First-principles data

| Crystal | Case | Theory | Remark | Result |
|---|---|---|---|---|
| amorphous Al3O3N | reaction Al-N + H2O → Al-OH + H-N of one molecule with one Al-N bond, lowest found in a search over such bonds | rev-vdW-DF2 on r2SCAN+rVV10 geometries | barely checked against measurements; a learned potential made the glass; probably about 0.2 eV too low, to judge by coupled cluster on molecules; the search is unsure in glasses with a metal; the molecule may have easier ways to react | transition-state energy (relative to the free gas and the empty glass) 0.45 eV |
| t-Hf₀.₅Zr₀.₅O₂:Sc (P42/nmc) with 12.5% Sc on the cation sublattice and 3.12% charge-compensating V_O on the O sublattice | epitaxially strained to the (111) plane of the polar phase at +2% biaxial strain, in its own lowest-energy orientation, single Hf₁₄Zr₁₄Sc₄O₆₂ SQS | r2SCAN+rVV10 | not checked against measurements; the tetragonal cell is distorted, and is tetragonal only on average | mean optical permittivity 4.80 |
| 1T-PtSe₂ monolayer, free-standing, with adjacent upper-face and lower-face Se vacancies at minimum separation and one Al atom | at its adsorption site | r2SCAN+rVV10 | this method missed its lab check | distance from the sheet's mid-plane 0.70 Å |
| gaseous CHF=CH | name: 2-fluorovinyl radical | ωB97M-V without VV10//ωB97X-D3(BJ) | not checked against measurements | mean static electronic polarizability 4.03 Å³ |